DFT results

* amorphous InGaO_x (In/Ga = 2/1), Ga atom (bonded to 5 O at 1.89 to 1.98 Å), quenched sample no. 8, free of defects: r²SCAN (remark: such values missed their lab check; a learned potential made the glass) ⁷¹Ga quadrupolar coupling constant C_Q -10.5 MHz, quadrupolar asymmetry 0.73